Computed values

Ag3PO4 in R3c, No. 161, As_P, on 1 of 8 sublattice sites by HSE => theoretical maximum bandgap in the neighbourhood of the Fermi energy 1.932 eV, theoretical highest occupied to lowest unoccupied eigenvalue gap 1.932 eV